compound & system & theory & remark & result \\
\hline
surface reaction BO(ads) → B(ads) + O(ads) on Si-terminated NbSi$_2$(10$\bar{1}$2) & - & harmonic transition-state theory on RPBE//rev-vdW-DF2 & - & log10(k$_f$/s⁻¹) at 200 °C 6.0; log10(k$_f$/s⁻¹) at 300 °C 7.2; log10(k$_f$/s⁻¹) at 400 °C 8.0 \\
Ru(0001), with a quarter layer of O in hcp hollows (2×2) & C atom (in C14H17Ru; bonded to H, 2 C and Ru, and to Ru of the surface) of the adsorbed product of the step Ru(EtCp)2 → C14H17Ru* + H* (Ru(EtCp)2 dissociates at a C-H bond of an ethyl's CH3), coverage 0.99 per nm² & r2SCAN on r2SCAN+rVV10 geometries & the product may have lower forms & Bader atomic charge q(C) in the electronic ground state -0.28 e; QTAIM charge of C in the presence of the core hole, including the hole's charge -1.20 e; screening electrons gained by the adsorbate with the core hole (Bader count, which overstates charge transfer) 0.52 \\